Calculations on PdPt6Au2In3 in P3m1, #156 with MACE-MPA-0 (machine-learned potential) (remark: without LO-TO splitting) yield a highest Γ-point phonon frequency of 162 1/cm.

With SevenNet-l3i5 (machine-learned potential), we obtain for Ga7P5Sb2 in R3m, #160 a lowest zone-center optical phonon frequency (negative if imaginary) of 30.98 1/cm.

With HISS, we obtain for Na3NbSe2Te2 in Fmm2 a calculated minimum direct energy gap of 1.699 eV and a mh* (harmonic average over directions) of 0.488 m_e.

Calculations on NbCo3Si2 in P4/mmm, #123 (same cell size and shape as NbCo3Al2) with TM yield a total magnetic moment per atom of 0.21 μB/atom.

Calculations on Pt5Sn2 in P4/mmm (+2% uniaxial strain along [110]) with r2SCAN meta-GGA yield an average lateral strain of -0.672 %.

With WC, we obtain for IrGe2 in C2/m, #12 (remark: doubtful: it includes the strain energy of another functional's geometry) an E_form of -0.29 eV/atom.

With DFT (PBEsol), we obtain for Ti5Co4Al in P4/mmm, #123 (biaxial ε∥ = -2%, (110) plane) a max. atomic spin moment ms of 0.577 Bohr magnetons and an avg. in-plane stress (+ = tension) of -4.809 GPa.

With HSE06 hybrid DFT, we obtain for Sn4Ge4SeSTe6 in P-1 a calculated minimum direct energy gap of 0.435 eV.

With OFR2, we obtain for CoNi2 in C2/m, #12 a N(E) within ~0.2 eV of EF of 0.964 states/eV per atom, a spin polarization ratio near the Fermi energy of -68.65 % and a max. atomic spin moment ms of 1.724 Bohr magnetons.

With TASK, we obtain for Hf3SnO8 in R-3m, #166 a calculated band gap of 4.06 eV.

With HSE06 hybrid DFT, we obtain for Ir4NiCu5 in P3m1, #156 a N(E) within ~0.2 eV of EF of 0.449 states/eV per atom, a spin polarization ratio near the Fermi energy of -13.65 % and a max. atomic spin moment ms of 1.127 Bohr magnetons.

Calculations on C18H12N2S2 in P-1, #2 with BEEF-vdW yield a volume per atom of 11.8 Å³/atom.

Calculations on cesium trichlorovanadate(II) (CsVCl3) in P63/mmc, #194 with DFT-LDA (remark: doubtful: it includes the strain energy of another functional's geometry) yield an E_form of -1.72 eV/atom.

With HSE06 hybrid DFT, we obtain for Ag2CdSiSe2Te2 in Pm, #6 a calculated band gap of 1.10 eV.

Calculations on Mn2CoGe in F-43m, #216 (at 16 GPa) with DFT (PBEsol) yield a N(E) within ~0.2 eV of EF of 0.802 states/eV per atom, an average Fermi velocity of 1.300 10⁵ m/s, a spin polarization ratio near the Fermi energy of 97.23 % and a max. atomic spin moment ms of 2.429 Bohr magnetons.

Calculations on Hf3MnCo2 in P-3m1, #164 with r2SCAN meta-GGA yield a calculated band gap of 0.00 eV.

With HSEsol, we obtain for Nb9AsO25 in P4/n (+3% uniaxial strain along [110], other dimensions held) a calculated band gap of 3.59 eV.

Calculations on PtRhNiAl3 in P4mm, #99 (uniaxial [110] strain of +2.4%, laterally clamped) with HISS+SOC yield a N(E) within ~0.2 eV of EF of 0.229 states/eV per atom, a strain energy per atom of 7.442 meV atom⁻¹ and a longitudinal stress in uniaxial tension (+) or compression (−) of 7.448 GPa.

With LDA (VWN), we obtain for MgTaNi2 in P4/mmm, #123 a N(E) within ~0.2 eV of EF of 0.580 states/eV per atom and an average Fermi velocity of 3.809 10⁵ m/s.

With TASK, we obtain for Cs2NaLi2Br5 in C2/m, #12 a calculated band gap of 7.61 eV.

With PET-OMat-S (machine-learned potential), we obtain for MnPt2Ni3 in Pmmm, #47 a Hill shear modulus of 77.61 GPa, an E_VRH of 203.0 GPa, a Poisson's ratio νH in the Hill approximation of 0.308, a longitudinal acoustic velocity (polycrystalline average) of 4.576 km s⁻¹, an aggregate shear-wave velocity VS of 2.412 km s⁻¹ and a Debye temperature from elastic constants of 342.4 K.

With DFT (PBEsol), we obtain for Ta3In2Te6 in R32 (on the lattice of Ta3In2Se6) a N(E) within ~0.4 eV of EF of 0.447 states/eV per atom.

With MACE-MPA-0 (machine-learned potential), we obtain for Na3BrI2 in Cc, #9 (ordered P1 structure with 56% unlike-atom pairs) an E_form of -1.45 eV/atom.

With r2SCAN meta-GGA, we obtain for In3AlN3As in Pm (-1.2% biaxial strain in the (100) plane) a strain energy per atom of 3.816 meV atom⁻¹ and an avg. in-plane stress (+ = tension) of -2.908 GPa.